Simulation summary

When rhombohedral Hf2CB in R-3m is calculated with DFT-PBEsol, the V/N is 13 Å³/atom.
We ran DFT-PBEsol on CsBiO2 in R-3m (remark: doubtful: it includes the strain energy of another functional's geometry) and found that its E_f is -1.2 eV/atom.
We ran r2SCAN+rVV10 on trigonal WMo3Se2Te6 in P3m1 (+2.4% biaxial strain in the (0001) plane) and found that its V/N is 25 Å³/atom.
We ran DFT-PBEsol on Au3Ag2Sn in C2/m (+1.2% biaxial strain in the (001) plane) and found that its density of states N(E) averaged over approximately E_F ± 0.2 eV is 0.251 states/eV per atom and its mean in-plane normal stress in the tension-positive convention is 2.427 GPa.
When orthorhombic CsSnClI2 in Pmmm is calculated with DFT-PBE, the lowest zone-centre optic mode frequency (negative when imaginary) is -79.26 cm-1.
When NiAg3 in P4/mmm (-0.5% uniaxial strain along [110]) is calculated with DFT-PBEsol (remark: doubtful), the density of states N(E) averaged over approximately E_F ± 0.2 eV is 0.557 states/eV per atom.
When trigonal MgZn2Se3 in P3m1 is calculated with DFT-r2SCAN, the hole effective mass (harmonic mean over directions) is 0.353 m_e, the Voigt–Reuss–Hill shear modulus is 24.30 GPa, the Young's modulus (Voigt–Reuss–Hill average) is 64.11 GPa, the second-order elastic constant C11 is 98.30 GPa and the second-order elastic constant C12 is 41.87 GPa.
When an isolated sheet of plumbous oxide (+2.4% uniaxial strain in its plane, at right angles to a shortest lattice vector, other dimensions held) is calculated with DFT-PBE, the effective mass of electrons is 0.44 m_e.
When an isolated sheet of ordered W0.5Mo0.5Se2 (+2.25% uniaxial strain in its plane, at right angles to a shortest lattice vector, other dimensions held) is calculated with SCAN, the electron affinity (EA) is 4.0 eV.
We ran GLLB-SC on rhombohedral ordered Hg0.5Zn0.5S in R3m (+3% biaxial strain in the (0001) plane) and found that its calculated bandgap energy is 1.1 eV.
When rhombohedral Al7As2Sb5 in R3m is calculated with DFT-PBE, the V/N is 28 Å³/atom.
We ran DFT-r2SCAN on orthorhombic ordered GaAs0.75Sb0.25 in Pmm2 and found that its calculated smallest valence-to-conduction band gap at the same k-point is 0.452 eV. As measured, GaAs0.75Sb0.25 (alloy, F-43m) has a band gap of 1.08 eV (film, 300 K, photoemission).